Simulation summary

Crystal  Symmetry  Method  Calculated electronic band gap [eV]
RbTaF3  Pm-3m  r2SCAN+SOC  0.00